First-principles data

With DFT-r2SCAN, we obtain for Ca3B7C11 (Amm2, orthorhombic) a crystal density of 2.24 g cm⁻³, an E_coh per atom of 6.62 eV per atom and a total DOS at the Fermi energy of 0.215 per eV per atom.
Calculations on In2SbAs(1 1 2) surface (P-4m2, tetragonal) with r2SCAN+rVV10 yield a specific surface energy of 0.6 J/m2.